1. substitutional Al on the Ga site plus added H near the a-SiO2/a-InGaZnO4 heterointerface (interface model 2), 6.4 Å into the amorphous InGaZnO4 from interface 1: HSE (remark: one site in one model) net spin magnetic moment in charge state +1 0.00 μB